DFT results

When unstrained InS (orthorhombic, Pnnm) is measured, the electron mass is 0.4 m_e. At the GGA-PBEsol level, InS in Pnnm (+3% uniaxial strain along [100], other dimensions held) (remark: doubtful: it relaxed to a cell whose proportions differ from the given one's by over 8%) shows an electron effective mass m* of 0.26 m_0.
At the WC level, Rb2LaInO4 in No. 10 shows an electron effective mass m* of 0.31 m_0.
At the r²SCAN level, ordered In0.2Ga0.8P0.4As0.6 in No. 44 shows an electron effective mass m* of 0.07 m_0.
According to BLYP, Al2PbZrO6 in R3 has an electron effective mass m* of 2.00 m_0.
At the HSE level, K2PdHg2Cl8 in No. 12 (remark: doubtful) shows an electron effective mass m* of 1.44 m_0.
According to mTASK, B2PN in Amm2 has an electron effective mass m* of 0.40 m_0.
At the SCAN level, In2Al5P3As4 in No. 160 (under 2 GPa pressure) shows an electron effective mass m* of 0.33 m_0.
At the GGA-PBEsol level, CsRb2CdF5 in No. 71 ((100) biaxial strain, ε = -1.5%) shows an electron effective mass m* of 0.49 m_0.
At the PBEsol+D3 level, BaCaCdSb2 in No. 36 shows an electron effective mass m* of 0.25 m_0.
According to r²SCAN, BaBe2ZnB2O6F2 in No. 147 (under 8 GPa pressure) has an electron effective mass m* of 0.64 m_0.
At the rVV10 level, C34H20F4O2 in No. 2 (under 4.5 GPa pressure) (remark: doubtful) shows an electron effective mass m* of 1.79 m_0.
According to r²SCAN, SrCu2S2 in No. 139 has an electron effective mass m* of 0.35 m_0.
At the mTASK level, Ba2PbBi2 in Cmc21 shows an electron effective mass m* of 0.46 m_0.
According to vdW-DF-C09, ordered AlI0.5Br0.5 in No. 12 (at the lattice parameters of Ga2IBr) has an electron effective mass m* of 0.58 m_0.
At the HSE level, Cs2CeI6 in P-3m1 (remark: doubtful) shows an electron effective mass m* of 4.30 m_0.
According to r²SCAN, Na2SrSe2 in No. 164 ((11-20) biaxial strain, ε = -1%) has an electron effective mass m* of 0.25 m_0.
According to v2-sregTM, Al2Hf2O7 in No. 12 has an electron effective mass m* of 0.54 m_0.
According to rVV10, C20Br14N4 in P-1 (at 3 GPa) has an electron effective mass m* of 1.46 m_0.
According to rev-vdW-DF2, MgGeO3 in No. 99 has an electron effective mass m* of 0.24 m_0.
At the r2SCAN+D3(BJ) level, C6Cl2N4S2 in No. 14 (under 4 GPa pressure) shows an electron effective mass m* of 1.31 m_0.
According to LAK, NaNbTe2 in P-6m2 has an electron effective mass m* of 0.55 m_0.
According to TM, ordered Ba0.5Sr0.5AuSH in No. 99 has an electron effective mass m* of 0.26 m_0.
At the MS0 level, Zr2N2O in No. 139 (remark: doubtful) shows an electron effective mass m* of 0.37 m_0.
At the r2SCAN+D3(BJ) level, Al2SeSCl2 in No. 6 (remark: doubtful) shows an electron effective mass m* of 0.40 m_0.
According to rVV10, C4H6N4O3S2 in No. 2 (-1.5% (100) biaxial strain, out-of-plane dimension fixed) has an electron effective mass m* of 2.71 m_0.
According to r²SCAN, Al7As4Sb3 in No. 146 has an electron effective mass m* of 0.33 m_0.
According to GGA-PBEsol, Ge2OF2 in No. 137 has an electron effective mass m* of 1.16 m_0.
According to r2SCAN+D3(BJ), La2GeBr2 in No. 166 (at the lattice parameters of La2SnBr2) has an electron effective mass m* of 0.56 m_0.
At the r²SCAN level, Cs2NaCoC6N6 in No. 225 (+3.6% (001) biaxial strain, out-of-plane dimension fixed) (remark: doubtful) shows an electron effective mass m* of 6.62 m_0.
At the HSE level, ordered In0.2Al0.8As0.8Sb0.2 in No. 160 ((0001) biaxial strain, ε = -0.5%) shows an electron effective mass m* of 0.11 m_0.
At the r2SCAN+D3(BJ) level, In2TeSe in P-6m2 shows an electron effective mass m* of 0.09 m_0.
At the GGA-PBEsol level, Ag2SiO3 in No. 19 ((001) biaxial strain, ε = -0.75%) shows an electron effective mass m* of 0.57 m_0.